{"formula": "ordered MgSn₀.₅Si₀.₅As₂", "sg": "I-4, No. 82", "case": "(110) facet, outermost layer MgSiAs₂, subsurface As, from the bulk band edges", "xc": "r2SCAN+rVV10", "E_vac − E_VBM [eV]": 5.49}
{"formula": "yttrium copper oxide Y₂Cu₂O₅", "sg": "Pna2₁, No. 33", "case": "(100) facet, outermost layer half a layer of O, subsurface Cu, Y, half a layer of O and O, from the bulk band edges", "xc": "DFT-HSE06", "E_vac − E_VBM [eV]": 6.61}
{"formula": "BaCuScSeS₂", "sg": "Cmcm, No. 63", "case": "(011) facet, outermost layer Cu, subsurface SeS, from the bulk band edges", "xc": "DFT-HSE06", "E_vac − E_VBM [eV]": 5.51}
{"formula": "CsTbP₄O₁₂", "sg": "P2₁, No. 4", "case": "(001) facet, outermost layer O (out of 3 O), subsurface P, 2 O (out of 3 O) and CsO, from the bulk band edges", "xc": "DFT-r2SCAN", "remark": "4f levels left out", "E_vac − E_VBM [eV]": 8.45}
{"formula": "SrLa₃MgAlO₈", "sg": "Amm2, No. 38", "case": "(110) facet, outermost layer SrLa₃MgAlO₈, subsurface SrLa₃MgAlO₈, from the bulk band edges", "xc": "DFT-r2SCAN", "E_vac − E_VBM [eV]": 4.45}
{"formula": "gold scandium oxide AuScO₂", "sg": "R-3m, No. 166", "case": "(01-15) facet, outermost layer half a layer of Au, subsurface O, from the bulk band edges", "xc": "DFT-HSE06", "E_vac − E_VBM [eV]": 5.12}
{"formula": "AgCuHgSiSe4", "sg": "I-4", "case": "(101) surface, ending in half a plane of Hg over Se, from the bulk band edges", "xc": "DFT-r2SCAN", "E_vac − E_VBM [eV]": 5.07}
{"formula": "sodium indium tungstate (NaInW₂O₈)", "sg": "P2/c, No. 13", "case": "(100) facet, outermost layer half a layer of Na, subsurface O, from the bulk band edges", "xc": "DFT-HSE06", "E_vac − E_VBM [eV]": 5.64}
{"formula": "SrCa3F8", "sg": "Pm-3m", "case": "(221) surface, ending in half a plane of F over SrCa, from the bulk band edges", "xc": "DFT-HSE06", "E_vac − E_VBM [eV]": 8.93}
{"formula": "Ni2GeO4", "sg": "Fd-3m", "case": "(311) surface, ending in half a plane of Ni over 4 O, from the bulk band edges", "xc": "r2SCAN+U", "E_vac − E_VBM [eV]": 6.66}
{"formula": "magnesium nickel oxide Mg₂NiO₃", "sg": "C2/m, No. 12", "case": "(131) facet, outermost layer Mg₂NiO₃, subsurface Mg₂NiO₃, from the bulk band edges", "xc": "DFT-HSE06", "E_vac − E_VBM [eV]": 5.74}
{"formula": "Na2UTeO7", "sg": "Ama2", "case": "(010) surface, ending in half a plane of Na2Te2 over O and 2 O, from the bulk band edges", "xc": "DFT-HSE06", "E_vac − E_VBM [eV]": 6.23}